compound & symmetry & case & method & remark & result \\
\hline
CrRh6Au & P4/mmm & - & PBEsol+DMFT & - & largest lasting moment of a d shell in the paramagnet 0.784 μB; largest instantaneous moment of a d shell 2.244 μB; mass enhancement of the quasiparticles 1.344 \\
Sn4Fe3 & C2/m & at p = 3 GPa & PBEsol+DMFT & - & largest lasting moment of a d shell in the paramagnet 1.215 μB; largest instantaneous moment of a d shell 2.038 μB; mass enhancement of the quasiparticles 2.746 \\
Pd2CoMn3 & P4/mmm & - & PBEsol+DMFT & - & largest lasting moment of a d shell in the paramagnet 3.939 μB; largest instantaneous moment of a d shell 4.025 μB \\
Ru2BaSiP & I4mm & - & PBEsol+DMFT & - & largest lasting moment of a d shell in the paramagnet 0.061 μB; largest instantaneous moment of a d shell 1.416 μB; mass enhancement of the quasiparticles 1.096 \\
NiRh2Cs2S4 & Cm & - & PBEsol+DMFT & - & largest lasting moment of a d shell in the paramagnet 0.265 μB; largest instantaneous moment of a d shell 1.236 μB \\
Co4PtPd4 & I4/mmm & - & PBEsol+DMFT & - & largest lasting moment of a d shell in the paramagnet 1.480 μB; largest instantaneous moment of a d shell 1.853 μB; mass enhancement of the quasiparticles 3.627 \\
NiFe3 & P2/m & +1% uniaxial strain parallel to [100] & PBEsol+DMFT & - & largest lasting moment of a d shell in the paramagnet 1.920 μB; largest instantaneous moment of a d shell 2.415 μB \\
Ni6MnCr & P4/mmm & - & PBEsol+DMFT & - & largest lasting moment of a d shell in the paramagnet 3.512 μB; largest instantaneous moment of a d shell 3.669 μB \\
FeCuS2 & P-4m2 & at the lattice parameters of CuAlS2 & PBEsol+DMFT & - & largest lasting moment of a d shell in the paramagnet 3.024 μB; largest instantaneous moment of a d shell 3.191 μB \\
Mn5B2Ga & I4/mcm & - & PBEsol+DMFT & - & largest lasting moment of a d shell in the paramagnet 1.217 μB; largest instantaneous moment of a d shell 2.283 μB; mass enhancement of the quasiparticles 2.773 \\
SiCoGe & Pnma & +2% uniaxial strain parallel to [010] & PBEsol+DMFT & - & largest lasting moment of a d shell in the paramagnet 0.149 μB; largest instantaneous moment of a d shell 1.341 μB; mass enhancement of the quasiparticles 1.273 \\
Pd2Ta3 & I4/mmm & under biaxial strain of -3% in the (100) plane & PBEsol+DMFT & - & largest lasting moment of a d shell in the paramagnet 0.000 μB; largest instantaneous moment of a d shell 0.800 μB; mass enhancement of the quasiparticles 1.007 \\
Au12MoCr2 & I4/m & - & PBEsol+DMFT & - & largest lasting moment of a d shell in the paramagnet 4.356 μB; largest instantaneous moment of a d shell 4.436 μB \\
Co3DyB2 & P6/mmm & - & PBEsol+DMFT & - & largest lasting moment of a d shell in the paramagnet 0.126 μB; largest instantaneous moment of a d shell 1.415 μB; mass enhancement of the quasiparticles 1.298 \\
Mn4NiCu5 & P3m1 & - & PBEsol+DMFT & not the ground state & largest lasting moment of a d shell in the paramagnet 2.708 μB; largest instantaneous moment of a d shell 3.109 μB \\
CoTa & Pm-3m & - & PBEsol+DMFT & not the ground state & largest lasting moment of a d shell in the paramagnet 0.821 μB; largest instantaneous moment of a d shell 1.589 μB; mass enhancement of the quasiparticles 2.186 \\
NiPd2CoFe4 & P4/mmm & - & PBEsol+DMFT & - & largest lasting moment of a d shell in the paramagnet 2.352 μB; largest instantaneous moment of a d shell 2.656 μB \\
TiCrH5 & Immm & - & PBEsol+DMFT & - & largest lasting moment of a d shell in the paramagnet 3.727 μB; largest instantaneous moment of a d shell 3.888 μB \\
ScMn2 & Fd-3m & on the lattice of HoMn2 & PBEsol+DMFT & - & largest lasting moment of a d shell in the paramagnet 1.000 μB; largest instantaneous moment of a d shell 2.344 μB; mass enhancement of the quasiparticles 2.117 \\
Fe3Pt2Ni & C2/m & - & PBEsol+DMFT & - & largest lasting moment of a d shell in the paramagnet 2.453 μB; largest instantaneous moment of a d shell 2.727 μB \\
Ir8Fe3 & C2/m & [001]–[010] shear strain: +3.38% & PBEsol+DMFT & - & largest lasting moment of a d shell in the paramagnet 1.204 μB; largest instantaneous moment of a d shell 2.156 μB; mass enhancement of the quasiparticles 1.820 \\
Co2Zr8N & C2/m & +1.2% uniaxial strain parallel to [010] & PBEsol+DMFT & - & largest lasting moment of a d shell in the paramagnet 0.088 μB; largest instantaneous moment of a d shell 1.442 μB; mass enhancement of the quasiparticles 1.054 \\
Au4Ti & I4/m & - & PBEsol+DMFT & - & largest lasting moment of a d shell in the paramagnet 0.339 μB; largest instantaneous moment of a d shell 1.685 μB; mass enhancement of the quasiparticles 1.290 \\
YNbSe4 & I41/a & at 2 GPa & PBEsol+DMFT & - & largest lasting moment of a d shell in the paramagnet 0.000 μB; largest instantaneous moment of a d shell 1.666 μB \\
WNb3 & Immm & - & PBEsol+DMFT & - & largest lasting moment of a d shell in the paramagnet 0.096 μB; largest instantaneous moment of a d shell 1.729 μB; mass enhancement of the quasiparticles 1.087 \\
NbRb3Se3Te & R3m & - & PBEsol+DMFT & - & largest lasting moment of a d shell in the paramagnet 0.051 μB; largest instantaneous moment of a d shell 1.671 μB \\
GaNi2Fe & P4/mmm & at p = 7.5 GPa & PBEsol+DMFT & - & largest lasting moment of a d shell in the paramagnet 1.991 μB; largest instantaneous moment of a d shell 2.375 μB \\
VS2H & R3m & - & PBEsol+DMFT & - & largest lasting moment of a d shell in the paramagnet 0.076 μB; largest instantaneous moment of a d shell 1.726 μB \\
HfCrCN & I-4m2 & - & PBEsol+DMFT & - & largest lasting moment of a d shell in the paramagnet 2.854 μB; largest instantaneous moment of a d shell 3.149 μB \\
C40 TiSi2 & P6_222 & at p = 3 GPa & PBEsol+DMFT & - & largest lasting moment of a d shell in the paramagnet 0.113 μB; largest instantaneous moment of a d shell 1.637 μB; mass enhancement of the quasiparticles 1.093 \\
TiMnAgS4 & Imma & under biaxial strain of +3% in the (001) plane & PBEsol+DMFT & - & largest lasting moment of a d shell in the paramagnet 3.786 μB; largest instantaneous moment of a d shell 3.932 μB \\
PtRuP & F-43m & - & PBEsol+DMFT & - & largest lasting moment of a d shell in the paramagnet 0.049 μB; largest instantaneous moment of a d shell 1.458 μB; mass enhancement of the quasiparticles 1.107 \\